Simulation summary

[DFT (LDA)] tetragonal CoFeLi2P2 (P-4m2, No. 115), nickel substituting for lithium (NiLi), sublattice concentration 1/8: density of states within about 0.4 eV of the Fermi level = 0.313 states/eV per atom
[DFT (LDA)] monoclinic MnSSe (P2/m, No. 10), ultrathin sheet, 2-layer stack: density of states within about 0.2 eV of the Fermi level = 0.511 states/eV per atom, spin polarisation near the Fermi level = -34.63 %, largest spin moment on one atom = 2.573 μB
[DFT-PBEsol] (100)-oriented monoclinic Co3PtPd2O6 surface (C2/m, No. 12), 14.7 Å thick film: work function = 4.9 eV
[DFT (r2SCAN)] tetragonal Co9S8 (nonacobalt octasulfide) (I4/mmm, No. 139): density of states within about 0.4 eV of the Fermi level = 0.411 states/eV per atom